[optB88-vdW//rev-vdW-DF2] cyclo[CCHCHCHCHCH] adsorbed on Mo/N-terminated β-Mo2N(001) (remark: the same calculation in rev-vdW-DF2 missed its lab check): formation energy relative to CH4(g) and H2(g) = 4.75 eV
[ωB97M-V//ωB97X-D3(BJ)] the gas-phase dissociative electron attachment e⁻ + ZrS → Zr + S⁻ (remark: not checked against measurements; a ground state's spin is unsure; spin-contaminated; an atom's spin-orbit lowering may be too small): 0 K thermochemical threshold energy = 3.33 eV
[r2SCAN+rVV10//rev-vdW-DF2] Al(CH3)2Br* → Al(CH3)2* + Br* on the Al-terminated Al3Ti(110) surface (remark: the same calculation in rev-vdW-DF2 missed its lab check; an adsorbate has partly split; only an estimate, as no saddle converged; the top lies below the separated reactants or products): activation energy from the adsorbed reactant = -0.14 eV
[hybrid DFT (HSE06)] B-Ta2O5, vanadium on the Ta site (remark: a charge may not be stable; this method missed its lab check): minimum stable charge state = -3 e